Calculated properties

Nb2TiVS2O6 (space group Amm2) by AM05 (remark: doubtful: it includes the strain energy of another functional's geometry) => formation enthalpy -2.14 eV/atom
LaYBi (space group P4/nmm), (100) surface, 9.2 Å film by r2SCAN+SOC (remark: doubtful: it includes the strain energy of another functional's geometry) => surface energy per unit area 0.94 J m⁻²
L12 TiAl3, Ge_Al center, 1 out of 24 by BLYP (remark: doubtful: it includes the strain energy of another functional's geometry) => energy of substitution 0.96 eV
Ba8Rh3Ag (space group R-3m), V_Rh[0] center, supercell size: 24 atoms, reference: pure elements by BEEF-vdW (remark: doubtful: it includes the strain energy of another functional's geometry) => formation energy 0.51 eV